Computed values

Formula; Space group; Functional; Remark; E − E(Fd-3m) [meV per atom]
lead metastannate (PbSnO3); R-3, no. 148; LDA; doubtful: it includes the strain energy of another functional's geometry; -122.9
α-quartz SiO2; P3221; r2SCAN; doubtful; -19.87
rutile SnO2; P42/mnm; PBEsol; -; -212.1